First-principles data

Ca2Al4Se3S5 (P1, No. 1) | HSE06 (remark: doubtful: it includes the strain energy of another functional's geometry) | ΔE_mix vs. Cccm CaAl2Se4 and Cccm CaAl2S4: 8.505 meV atom⁻¹